Simulation summary

## fluorinated (0001)-oriented alpha-phase Al2O3, fluorine areal density 10.2×10¹⁴ cm⁻², reaction Al* + 3 F* + 3 Hacac(g) → Al vacancy + Al(acac)3(g) + 3 HF(g) at a top Al atom (originally bonded to 3 F and 3 O), with surface reconstruction, 1.37 nm² surface cell
HSE06-D3(BJ)//r2SCAN+rVV10 results
remark: r2SCAN+rVV10 missed its lab check on which materials etch; the starting site has a lower form; the surface has many rebuilt forms, and lower ones may exist
overall reaction energy per atom removed: 3.36 eV

## amorphous HfO2 with 6.7×10¹⁴ F atoms/cm², reaction Hf* + 4 F* + 3 C2H6(g) → Hf vacancy + HfF(C2H5)3(g) + 3 HF(g) at a top Hf atom (originally bonded to 5 F and 1 O), 1.19 nm² supercell
RPBE//r2SCAN+rVV10 results
remark: r2SCAN+rVV10 missed its lab check on which materials etch; one patch of a glass that a learned potential made; the surface is metastable, as it has a lower form
overall reaction energy per atom removed: 8.99 eV